DFT results

Formula & Case & Method & Remark & Result \\
\hline
Na_i near the SiO$_2$/Si$_3$N$_4$ interface & 4.4 Å into the amorphous Si3N4 from interface 2, bonded to 4 N at charge +1, bonded to 4 N at charge -1, Fermi level at the VBM of amorphous Si3N4, against bcc Na & DFT (r2SCAN) & one site in one model; not checked against measurements & formation energy (charge +1) -2.29 eV; formation energy (charge 0) -0.14 eV; formation energy (charge -1) 0.85 eV \\
a Ge vacancy near the interface of Al2O3 on Ge(001) & 7.6 Å into the Ge from interface 1, the upper (001) face of Ge against Al2O3, at a site bonded to 4 Ge, Fermi level at the VBM of Ge, against Ge & hybrid DFT (HSE06) & one site in one model; a nearby site is lower; a lower state of another sort isn't counted; not converged with the cell's size; not checked against measurements & formation energy (charge -3) 3.54 eV \\
NH on NH-precovered Mo(321) (precoverage 14.4 nm⁻²) & simulation cell of 1.11 nm² in the surface plane & r2SCAN+rVV10//rev-vdW-DF2 & the same calculation in rev-vdW-DF2 missed its lab check on clean surfaces; the search may have missed a lower arrangement of the layer & formation energy (against NH3(g) and H2(g)) -0.44 eV; change in adsorption energy from the clean surface (positive if weaker) 1.00 eV \\
interstitial H in amorphous In-La oxide (In:La = 5:1) & mean over sites, Fermi level at the conduction band minimum, against ½H2 & HISS & a learned potential made the glass; not checked against measurements & formation energy (charge +1) -0.55 eV; formation energy (charge -1, counting only the hydride at -1) 0.88 eV \\